Simulation summary

Zn4Pt6MoNb in I4/mmm, tetragonal
functional: r²SCAN+SOC
computed bandgap energy: 0.0 eV

TiSiO4 in Cmmm, orthorhombic, shear strain of +3% between the [010] and [001] directions
functional: DFT (LDA)
computed E_g^dir: 0.977 eV